{"formula": "Sn₂Pb₂SSeTe₂", "sg": "R3m, #160", "case": "2/2 superlattice", "xc": "r2SCAN meta-GGA", "V/N [A^3/atom]": 30.4}
{"formula": "Sr₆SnSiO₂", "sg": "P4/mmm, #123", "case": "2/2 superlattice", "xc": "DFT (PBEsol)", "V/N [A^3/atom]": 25.6}
{"formula": "Ni₂MnFe", "sg": "P4/mmm, #123", "case": "1/1 superlattice", "xc": "MEAM (force field)", "remark": "not the ground state", "V/N [A^3/atom]": 11.6}
{"formula": "Sc₃BiSeS", "sg": "Pmmn, #59", "case": "2/2 superlattice", "xc": "SevenNet-l3i5 (machine-learned potential)", "V/N [A^3/atom]": 21.7}
{"formula": "BaAlSnH", "sg": "P3m1, #156", "xc": "PET-MAD-S 1.6 (machine-learned potential)", "V/N [A^3/atom]": 24.3}
{"formula": "TaNbCo₄", "sg": "Pmma, #51", "case": "2/2 superlattice", "xc": "SevenNet-0 (machine-learned potential)", "V/N [A^3/atom]": 12.8}
{"formula": "Pt₂Pd₂Fe₃Co₃", "sg": "Pmn2₁, #31", "case": "2/2 superlattice", "xc": "MACE-MPA-0 (machine-learned potential)", "V/N [A^3/atom]": 13.4}
{"formula": "AlSiP", "sg": "P3m1, #156", "xc": "r2SCAN meta-GGA", "V/N [A^3/atom]": 20.5}